Calculated properties

A germanium dopant on an aluminum site in TaIrCoAl (space group R3m) (1 of 8 replaced) was studied in r²SCAN, where its lattice constant a equals 4.331 Å, its lattice constant c equals 10.60 Å, its mean distance from the doped site to its 8 nearest neighbours equals 2.663 Å and its change in volume per atom equals 0.199 %.

Within r²SCAN, a palladium dopant on an antimony site in famatinite (Cu3SbS4) (1 of 4 replaced) is found to have a lattice constant a of 5.349 Å, a lattice constant c of 10.61 Å, a mean distance from the doped site to its 4 nearest neighbours of 2.330 Å and a change in volume per atom of -2.035 %.

Within r2SCAN+D3(BJ), a fluorine dopant on a sulfur site (site 1 of 3) in TaMoS3Se (space group Cm) (1 of 18 replaced) is found to have a lattice constant a of 12.42 Å, a lattice constant b of 3.271 Å, a lattice constant c of 5.673 Å, a mean distance from the doped site to its 3 nearest neighbours of 2.225 Å and a change in volume per atom of -0.697 %.

Within r²SCAN, a niobium dopant on a titanium site in 211 MAX phase Ti2AlC (1 of 16 replaced) is found to have a lattice constant a of 3.061 Å, a lattice constant c of 13.71 Å, a mean distance from the doped site to its 3 nearest neighbours of 2.145 Å and a change in volume per atom of 0.350 %.

Within r²SCAN, YPdZn4 (space group F-43m) is found to have a lattice constant a of 7.292 Å.

Sb substituting for Sn (site 3 of 3) in Cu4Sn3Bi (space group Pmm2) (8.33% Sb) was studied in r²SCAN, where its lattice constant a equals 4.197 Å, its lattice constant b equals 5.065 Å, its lattice constant c equals 7.296 Å, its mean distance from the doped site to its 6 nearest neighbours equals 2.685 Å and its change in volume per atom equals 0.210 %.

A tungsten dopant on a bismuth site in Sc5Bi3S (space group P63/mcm) (W doping level: 16.7%) was studied in r²SCAN, where its lattice constant a equals 8.557 Å, its lattice constant c equals 6.293 Å, its mean distance from the doped site to its 13 nearest neighbours equals 3.194 Å and its change in volume per atom equals -0.970 %.

HP2-SiS2 (space group P21/c) was studied in PBEsol, where its lattice constant a equals 7.341 Å, its lattice constant b equals 7.537 Å, its lattice constant c equals 14.66 Å and its β of the conventional cell equals 102.3 °.